DFT results

Calculations on BeCo₂Si (space group Fm-3m) with PBEsol yield a cell volume per atom of 9.3 Å³/atom.
Calculations on GaKSe₂ (space group C2/c) with r2SCAN yield a cell volume per atom of 28.6 Å³/atom.
With r²SCANh, we obtain for In16Ga15Si2P31 (space group P1) a cell volume per atom of 22.8 Å³/atom.
Calculations on CuHfKSe₃ (space group Pnma) with r2SCAN yield a cell volume per atom of 24.8 Å³/atom.